With r²SCAN + T-matrix and Boltzmann transport, we obtain for the N interstitial (N<sub>i</sub>) in wurtzite beryllium oxide (charge -1, no free-carrier scattering, 1e20 defects/cm³, 300 K, relaxation-time approximation) (remark: this method missed its lab check on dopants that give free carriers; the defect's scattering is probably a little low) a frequency below which phonons contribute 50% of κ<sub>L</sub> of 8.8 THz and a phonon mean free path at 50% cumulative thermal conductivity of 39 nm.
With r²SCAN+rVV10, we obtain for the reaction Si-CH3 + CH3OH → Si-OCH3 + CH4 of one molecule with one Si-CH3 bond in organosilicate glass (SiCOH) with one methyl group to three Si (modelled as Si30C10O55H30) (at one 1.83 Å bond picked as typical, with the attacked Si bonded to O at 1.61, O at 1.63, O at 1.65 and C at 1.83 Å, and the leaving C to 3 H and 1 Si at angles of 110°, 111° and 112° to the bond, at the transition state) (remark: the glass is a bond-switching model) a net charge on the attacked Si by Bader partitioning of 3.20 e, a Bader charge on the leaving C atom of -0.62 e, an AIM charge on the oxygen atom from the reactant molecule of -1.29 e and a transferred-H Bader charge of 0.41 e.
Calculations on *CH<sub>3</sub>CH → *CH<sub>3</sub> + *CH on the Al-terminated (100) facet of NiAl with rev-vdW-DF2 yield a carbon–carbon distance in the transition structure (bond being broken) of 2.09 Å, a TS imaginary mode frequency with a frozen slab (absolute value) of 589 1/cm, a net atomic Bader charges summed over the adsorbate in the transition state of -1.80 e and a ΔE<sub>ZPE</sub>‡ for the forward reaction of -0.12 eV.
Calculations on an O atom (neighbours Zn at 1.84 Å (which has 3 O), Zn at 1.85 Å (4 O), Zn at 1.96 Å (4 O)) in amorphous InGaZnO4 of low density (4.75 g/cm³) (defect-free, quenched sample 6, 1 eV broadening, energy scale calibrated to ZnO's measured peak) with LAK with a full core hole on r²SCAN geometries (remark: not checked against measurements; a learned potential made the glass) yield a maximum cross-section σ<sub>max</sub> of the 1st of 2 O K-edge absorption peaks of 0.89 Mb and an O K-edge XAS intensity at the top of peak 2 of 2 (as a cross section) of 0.65 Mb.
With binary-encounter-Bethe (BEB) theory on G0W0 levels//ωB97X-D3(BJ), we obtain for gaseous AlH(iPr) (name: hydrido(isopropyl)aluminium) (remark: not checked against measurements) an electron-impact TICS at 50 eV of 13.0 Å², an electron-impact TICS at 70 eV of 13.2 Å², an electron-impact TICS at 100 eV of 12.4 Å², an electron-impact TICS at 200 eV of 9.42 Å², an electron-impact TICS at 500 eV of 5.33 Å² and an electron-impact TICS at 1000 eV of 3.18 Å².
With transition-state theory on PBEsol with r²SCAN+rVV10's prefactor, we obtain for a lone Cu adatom on Al(111) with Cu substituting for one in four surface-layer atoms (remark: not checked against measurements; the adatom is partly embedded, or the surface buckles under it; the added element's arrangement is assumed) a hopping rate per path in the easiest direction at 25 °C of 0.00085 s⁻¹, a hopping rate per path in the easiest direction at 100 °C of 1.2 s⁻¹, a hopping rate per path in the easiest direction at 250 °C of 4900 s⁻¹ and a hopping rate per path in the easiest direction at 400 °C of 480000 s⁻¹.
With r2SCAN, we obtain for an O atom (bonded to 1 In and 3 Zn; 3.97 Å from the defect) at interstitial H (charge +1; as a hydroxyl; nearest metals Zn at 2.5 Å, Ga at 2.5 Å, Zn at 2.5 Å, In at 2.7 Å and In at 2.7 Å) in amorphous indium gallium zinc oxide with an atomic ratio of In:Ga:Zn = 2:1:2 (remark: not checked against measurements; a learned potential made the glass; includes a lasting rearrangement of the glass; without the cell's charged background, about 0.2 eV higher per unit of positive charge; with the core hole its sign may differ) an O 1s binding energy shift in the initial-state approximation, relative to the O mean in the pristine film of -0.41 eV and a defect-induced initial-state shift in the O 1s binding energy of the same atom of 0.14 eV.
Calculations on a (001)-oriented titanium dioxide surface (space group P4<sub>2</sub>/mnm) (rutile-type structure, 17.7 Å slab, with a stepped cut in a cell of 4.60 × 9.19 Å, for the outermost O atom) with r2SCAN (remark: may depend on the slab's thickness) yield a Bader charge of -1.16 e and a shortest oxygen-titanium distance of 1.847 Å.